At the DD-PBE0 level, one added water molecule (whole or as two hydroxyls) in amorphous In-Ga-Zn oxide (In:Ga:Zn = 5:1:3) (remark: a learned potential made the glass; not checked against measurements, and a related check on crystals missed) shows a standard deviation over sites beside voids of the energy as two hydroxyls less that as the whole molecule of 0.48 eV.
At the HISS level, absorbed moisture (a single H2O, molecular or as two -OH groups) in amorphous indium-gallium-zinc oxide with a metal atom ratio of 4:2:3 (remark: a learned potential made the glass; not checked against measurements, and a related check on crystals missed) shows a standard deviation over sites beside voids of the energy as two hydroxyls less that as the whole molecule of 0.34 eV.
At the DFT (r2SCAN) level, absorbed moisture (a single H2O, molecular or as two -OH groups) in InGaZnO₄ quenched to the amorphous state at 3 K/ps (remark: a learned potential made the glass; not checked against measurements, and a related check on crystals missed) shows a standard deviation over sites beside voids of the energy as two hydroxyls less that as the whole molecule of 0.42 eV.